| formula | symmetry | system | functional | remark | result |
|---|---|---|---|---|---|
| MnRhCoGe | F-43m | -2% uniaxial strain along [111] | DFT (PBEsol) | - | m<sub>L</sub> (most magnetic element) 0.021 μ_B; total energy per atom referenced to zero strain 4.873 meV per atom; uniaxial normal stress (compression negative) -6.398 GPa |
| NbMnAs | P-62m | - | DFT (LDA) | not the ground state; doubtful: it relaxed to a cell whose proportions differ from the given one's by over 8% | m<sub>L</sub> (most magnetic element) 0.008 μ_B; Poisson's ratio from the Hill-averaged bulk and shear moduli 0.336; isotropic aggregate V<sub>P</sub> 6.276 km/s; polycrystalline shear wave velocity 3.122 km/s; Debye temperature Θ<sub>D</sub> from the average sound velocity 437.0 K |